compound & system & functional & remark & result \\
\hline
amorphous oxide of In and Zn in the atomic ratio 1:1 & O atom (bonded to 3 In and 2 Zn; 2.92 Å from the defect) at interstitial H (charge -1; as a hydroxyl; nearest metals Zn at 2.3 Å, Zn at 2.5 Å, In at 2.8 Å, Zn at 3.3 Å and In at 3.3 Å) & r2SCAN meta-GGA & such values missed their lab check; a learned potential made the glass; it may ionize in a larger cell; metals trap two of the electrons, and in HSE06 such forms are almost never as stable as charge +1 & electric quadrupole coupling constant C_Q of the O-17 nucleus 1.06 MHz; EFG asymmetry parameter η 0.37 \\
In-Ga-Zn oxide (amorphous, 3:2:1 metal atomic ratio) & O atom (of a hydroxyl; neighbours Ga at 1.86 Å (which has 5 O), Ga at 2.02 Å (5 O); H at 1.054 Å; 1.05 Å from the defect) at an O vacancy with two H 2.1 and 4.1 Å away (charge +2; as one H on metal and a hydroxyl; the missing O was bonded to 1 In and 2 Ga; the metals nearest to the vacant site are Ga at 2.4 Å, In at 2.5 Å, Ga at 2.6 Å, In at 3.2 Å and In at 3.3 Å) & r2SCAN meta-GGA & such values missed their lab check; a learned potential made the glass; the sign means little, as η is near 1 & electric quadrupole coupling constant C_Q of the O-17 nucleus 3.35 MHz; EFG asymmetry parameter η 0.97 \\
amorphous oxide of Ga and Zn in the atomic ratio 5:1 & O atom (bonded to 2 Ga and 1 Zn; 3.00 Å from the defect) at an O vacancy holding two H (charge +2; as one H on metal and a hydroxyl; the missing O was bonded to 3 Ga; nearest metals Ga at 1.9 Å, Ga at 2.0 Å, Ga at 2.1 Å, Zn at 3.0 Å and Ga at 3.1 Å) & r2SCAN meta-GGA & such values missed their lab check; a learned potential made the glass & electric quadrupole coupling constant C_Q of the O-17 nucleus 4.77 MHz; EFG asymmetry parameter η 0.62 \\
In-Ga-Zn oxide (amorphous, 3:1:1 metal atomic ratio) & O atom (bonded to 3 In and 1 Ga at 1.98 to 2.27 Å), defect-free quenched configuration #7 & r2SCAN with semicore states & such values missed their lab check; a learned potential made the glass & electric quadrupole coupling constant C_Q of the O-17 nucleus 2.79 MHz \\
amorphous oxide of In and Zn in the atomic ratio 1:2 & O atom (bonded to 1 In and 3 Zn; 2.42 Å from the defect) at an O vacancy (charge +2; the missing O was bonded to 4 Zn; nearest metals Zn at 2.0 Å, Zn at 2.4 Å, Zn at 2.8 Å, Zn at 2.8 Å and Zn at 3.1 Å) & r2SCAN meta-GGA & such values missed their lab check; a learned potential made the glass; includes a lasting rearrangement of the glass & electric quadrupole coupling constant C_Q of the O-17 nucleus 4.16 MHz; EFG asymmetry parameter η 0.14 \\
amorphous Ga-Zn oxide (Ga:Zn = 1:1) & O atom (bonded to 3 Ga; 3.79 Å from the defect) at an O vacancy (charge 0; the missing O was bonded to 1 Ga and 2 Zn; nearest metals Ga at 1.5 Å, Zn at 1.8 Å, Zn at 2.1 Å, Ga at 2.8 Å and Ga at 3.3 Å) & r2SCAN meta-GGA & such values missed their lab check; a learned potential made the glass; the sign means little, as η is near 1 & electric quadrupole coupling constant C_Q of the O-17 nucleus -3.95 MHz; EFG asymmetry parameter η 0.92 \\
In-Ga-Zn oxide (amorphous, 2:3:1 metal atomic ratio) & O atom (bonded to 2 In and 1 Zn; 2.91 Å from the defect) at an O vacancy with one H 2.6 Å away (charge -1; as H on metal; the missing O was bonded to 3 In; the metals nearest to the vacant site are In at 1.5 Å, In at 2.0 Å, In at 2.3 Å, Ga at 3.1 Å and Zn at 3.2 Å) & r2SCAN meta-GGA & such values missed their lab check; a learned potential made the glass; metals trap two of the electrons, and in HSE06 such forms are almost never as stable as charge +1 & electric quadrupole coupling constant C_Q of the O-17 nucleus 5.14 MHz; EFG asymmetry parameter η 0.80 \\
In-Ga-Zn oxide (amorphous, 1:2:1 metal atomic ratio) & O atom (bonded to 1 In, 1 Ga and 1 Zn; 2.47 Å from the defect) at an O vacancy holding two H (charge 0; as two H on metals; the missing O was bonded to 2 Ga and 1 Zn; nearest metals Zn at 1.7 Å, Ga at 1.9 Å, Ga at 2.1 Å, Ga at 3.1 Å and Zn at 3.3 Å) & r2SCAN meta-GGA & such values missed their lab check; a learned potential made the glass & electric quadrupole coupling constant C_Q of the O-17 nucleus 5.49 MHz; EFG asymmetry parameter η 0.10 \\
amorphous oxide of In and Ga in the atomic ratio 2:1 & O atom (bonded to 3 In; 3.00 Å from the defect) at interstitial H (charge +1; as a hydroxyl; nearest metals In at 2.6 Å, Ga at 2.6 Å, In at 2.7 Å, In at 2.8 Å and In at 3.5 Å) & LAK on r2SCAN geometries & such values missed their lab check; a learned potential made the glass & electric quadrupole coupling constant C_Q of the O-17 nucleus 2.42 MHz \\
amorphous oxide of In and Ga in the atomic ratio 1:2 & O atom (bonded to 2 In and 1 Ga at 1.85 to 2.09 Å), defect-free quenched configuration #8 & r2SCAN with semicore states & such values missed their lab check; a learned potential made the glass & electric quadrupole coupling constant C_Q of the O-17 nucleus 5.88 MHz \\
amorphous oxide of In and Zn in the atomic ratio 5:1 & O atom (bonded to 3 In at 2.04 to 2.14 Å), defect-free quenched configuration #5 & r2SCAN with semicore states & such values missed their lab check; a learned potential made the glass & electric quadrupole coupling constant C_Q of the O-17 nucleus 4.45 MHz \\
amorphous oxide of In and Ga in the atomic ratio 1:5 & O atom (bonded to 1 In and 2 Ga at 1.84 to 2.19 Å), defect-free quenched configuration #5 & LAK on r2SCAN geometries & such values missed their lab check; a learned potential made the glass; the sign means little, as η is near 1 & electric quadrupole coupling constant C_Q of the O-17 nucleus -5.40 MHz \\
In-Ga-Zn oxide (amorphous, 2:1:2 metal atomic ratio) & O atom (bonded to 2 In and 1 Zn at 1.98 to 2.12 Å), defect-free quenched configuration #7 & LAK on r2SCAN geometries & such values missed their lab check; a learned potential made the glass & electric quadrupole coupling constant C_Q of the O-17 nucleus 3.20 MHz \\
amorphous oxide of Ga and Zn in the atomic ratio 1:5 & O atom (neighbours Zn at 1.98 Å (which has 4 O), Zn at 2.02 Å (4 O), Zn at 2.10 Å (3 O), Zn at 2.16 Å (4 O), Zn at 2.30 Å (4 O); 2.86 Å from the defect) at an O vacancy (charge 0; the missing O was bonded to 4 Zn; nearest metals Zn at 1.5 Å, Zn at 1.5 Å, Zn at 1.9 Å, Zn at 2.4 Å and Zn at 3.4 Å) & HSE06 on r2SCAN geometries & such values missed their lab check; a learned potential made the glass & electric quadrupole coupling constant C_Q of the O-17 nucleus -1.73 MHz; EFG asymmetry parameter η 0.78 \\
amorphous oxide of Ga and Zn in the atomic ratio 2:1 & O atom (bonded to 2 Ga and 1 Zn; 3.19 Å from the defect) at an O vacancy (charge 0; the missing O was bonded to 3 Ga; nearest metals Ga at 1.4 Å, Ga at 1.5 Å, Ga at 2.8 Å, Ga at 3.4 Å and Ga at 3.6 Å) & r2SCAN meta-GGA & such values missed their lab check; a learned potential made the glass; includes a lasting rearrangement of the glass; the sign means little, as η is near 1 & electric quadrupole coupling constant C_Q of the O-17 nucleus -5.17 MHz; EFG asymmetry parameter η 0.96 \\
In-Ga-Zn oxide (amorphous, 1:4:1 metal atomic ratio) & O atom (bonded to 2 Ga and 1 Zn at 1.82 to 1.87 Å), defect-free quenched configuration #5 & LAK on r2SCAN geometries & such values missed their lab check; a learned potential made the glass & electric quadrupole coupling constant C_Q of the O-17 nucleus 5.15 MHz \\
amorphous oxide of In and Zn in the atomic ratio 1:3 & O atom (bonded to 2 In and 2 Zn; 3.50 Å from the defect) at interstitial H (charge -1; as a hydroxyl; nearest metals In at 2.5 Å, Zn at 2.5 Å, Zn at 2.6 Å, Zn at 2.6 Å and Zn at 2.7 Å) & HSE06 on r2SCAN geometries & such values missed their lab check; a learned potential made the glass; it may ionize in a larger cell; metals trap two of the electrons, and in HSE06 such forms are almost never as stable as charge +1; includes a lasting rearrangement of the glass & electric quadrupole coupling constant C_Q of the O-17 nucleus -0.97 MHz \\
In-Ga-Zn oxide (amorphous, 4:1:1 metal atomic ratio) & O atom (bonded to 1 In and 2 Ga at 1.80 to 2.08 Å), defect-free quenched configuration #6 & LAK on r2SCAN geometries & such values missed their lab check; a learned potential made the glass & electric quadrupole coupling constant C_Q of the O-17 nucleus 5.02 MHz \\
amorphous oxide of In and Zn in the atomic ratio 2:1 & O atom (bonded to 4 In; 3.54 Å from the defect) at an O vacancy (charge +2; the missing O was bonded to 2 In and 2 Zn; nearest metals Zn at 2.1 Å, In at 2.4 Å, Zn at 2.5 Å, In at 2.7 Å and In at 3.2 Å) & r2SCAN meta-GGA & such values missed their lab check; a learned potential made the glass; the sign means little, as η is near 1 & electric quadrupole coupling constant C_Q of the O-17 nucleus -2.18 MHz; EFG asymmetry parameter η 0.92 \\
In-Ga-Zn oxide (amorphous, 1:1:2 metal atomic ratio) & O atom (bonded to 2 Ga and 1 Zn; 2.80 Å from the defect) at an O vacancy holding two H (charge 0; as two H on metals; the missing O was bonded to 1 Ga and 2 Zn; nearest metals Ga at 1.9 Å, Zn at 1.9 Å, Zn at 2.1 Å, Zn at 3.1 Å and Ga at 3.3 Å) & r2SCAN meta-GGA & such values missed their lab check; a learned potential made the glass & electric quadrupole coupling constant C_Q of the O-17 nucleus 4.18 MHz; EFG asymmetry parameter η 0.58 \\